{"formula": "K2GeF6", "sg": "No. 164", "xc": "HSE06@PBE", "calculated band gap [eV]": 8.46}
{"formula": "WAlN2", "sg": "No. 156", "case": "(0001) plane strained biaxially by +1.5%", "xc": "PW91", "calculated band gap [eV]": 0.00}